- CrAsTe in P2_13, (001)-oriented surface, film thickness 12.5 Å: TASK magnetic moment 1.0 μB per atom
- CrAl12 in Im-3, (001)-oriented surface, film thickness 7.5 Å: LDA magnetic moment 0.1 μB per atom
- Ru3Ni in P-6m2, (11-20)-oriented surface, film thickness 5.3 Å: PBEsol magnetic moment 0.2 μB per atom
- Mn6Ga5Al in Cmmm, (010)-oriented surface, film thickness 17.1 Å: PBEsol magnetic moment 1.2 μB per atom
- FePd5, (010) film, about 11 Å thick, with Pt for the outermost Pd: WC magnetic moment 0.8 μB per atom
- RuIr4Co3 in P4/mmm, (110) surface, 3.7 Å film: r2SCAN magnetic moment 1.2 μB per atom
- β-Cu2V2O7 in C2/c: PBEsol (remark: not the ground state) magnetic moment 0.2 μB per atom
- CeSb in Fm-3m, (001) surface, 9.4 Å film: optPBE-vdW magnetic moment 0.5 μB per atom
- L12-ordered CrPt3: SCAN+rVV10 magnetic moment 0.8 μB per atom [measured: saturation moment per atom 0.545 μB (Cu3Au type, 0 K, ordered state)]
- Mn3Co2Te6 in R-3: PBEsol+SOC magnetic moment 0.8 μB per atom
- Ti4IrCu, (110)-oriented film, around 8 angstroms thick, outermost copper swapped out for gold: r2SCAN magnetic moment 0.3 μB per atom
- TiVGe in P4/nmm, (001)-oriented surface, film thickness 14.0 Å: MVS magnetic moment 0.2 μB per atom
- Mn2Cr6Co in Immm: PBEsol magnetic moment 0.3 μB per atom
- Fe2CoPdNi2 in C2/m, (100)-oriented surface, film thickness 11.3 Å: PBEsol magnetic moment 1.5 μB per atom
- TaNb4Fe in C2/m: HSE06 magnetic moment 0.1 μB per atom
- Rb3TiCl6 in R-3: r2SCAN magnetic moment 0.1 μB per atom
- Y4Co4InGa in P4/m: PBEsol (remark: doubtful) magnetic moment 0.1 μB per atom
- MnCo5Ga4 in P4/mmm, (110) surface, 8.0 Å film: BEEF-vdW magnetic moment 0.5 μB per atom
- HfZrRuCo in F-43m, (110) surface, 6.7 Å film: r2SCAN magnetic moment 0.2 μB per atom
- LiTl2TiCl6, (10-10)-oriented film, approximately 12 Å thick, indexed in the ordered unit cell, with I on the outermost Cl sites: r2SCAN magnetic moment 0.1 μB per atom
- Ru2Co in P-6m2, (11-20)-oriented surface, film thickness 6.6 Å: HSEsol magnetic moment 1.3 μB per atom
- VNi5As in P4/mmm: LDA magnetic moment 0.1 μB per atom
- K2IrCl2Br4 in C2/m, (001)-oriented surface, film thickness 11.7 Å: WC magnetic moment 0.1 μB per atom
- Rb2NiBr5 in I4mm, (100) surface, 18.6 Å film: r2SCAN magnetic moment 0.1 μB per atom